First-principles data

compound	space group	method	bulk modulus [GPa]	measured
S	P3121	DFT-PBE	6	S (orthorhombic, Fddd): bulk modulus = 7.7 GPa